Calculated properties

radium yttrium osmium oxide (Ra2YOsO6) [Fm-3m, no. 225] | r2SCAN | Bader partial charge averaged over Ra sites: 1.61 e | Bader partial charge averaged over Y sites: 2.19 e | Bader partial charge averaged over Os sites: 2.32 e | Bader partial charge averaged over O sites: -1.29 e
LiIn2GeBr5 [Cmc2_1, no. 36] | r2SCAN+rVV10 | electric field gradient (EFG) Vzz at lithium nuclei: 0.067 ×10²¹ V/m² | ηQ(Li): 0.04 | Li NQCC (absolute value): 0.065 MHz | highest zero-field quadrupole resonance frequency of the Li nuclei: 0.033 MHz | electric field gradient (EFG) Vzz at germanium nuclei: -3.20 ×10²¹ V/m² | ηQ(Ge): 0.33
RbPSe2S [Immm, no. 71] | HSE06 | computed minimum direct band gap: 2.02 eV | computed Eg (with SOC): 1.99 eV
zirconium titanium arsenide (ZrTi3As4) [P3m1, no. 156] | r2SCAN | interband imaginary permittivity ε″ at 3 eV: 13 | interband imaginary permittivity ε″ at 5 eV: 8.9
RbHCl [P2_1/c, no. 14] | r2SCAN+rVV10 | energy spacing of the two uppermost valence bands: 0.00 eV
Co-Sn compound Co3Sn4 [C2/m, no. 12] | r2SCAN | E_f: 0.1 eV per atom
manganese gold iodide (MnAu2I4) [I-42m, no. 121] | r2SCAN+U+rVV10 | convex hull distance ΔE_hull: 138 meV atom⁻¹ | ρ: 6.55 g/cm3 | SOC-corrected formation energy: -0.213 eV per atom
Y3Mg3CuGaAl [P-6, no. 174] | r2SCAN | shear elastic modulus: 41.9 GPa | Young modulus: 103 GPa | Poisson's ratio ν: 0.23 | ρ: 4.10 g/cm3 | bulk modulus: 63.1 GPa | universal anisotropy index (5G_V/GR + KV/KR − 6): 0.85